| Formula | Space group | Method | Density of states within about 0.2 eV of the Fermi level [states/eV per atom] | Mean Fermi velocity [10⁵ m/s] |
|---|---|---|---|---|
| RuCuAl2 | #225 | optB88-vdW | 0.418 | 6.738 |
| MgPtPdSi | #216 | DFT (LDA) | 0.392 | 8.077 |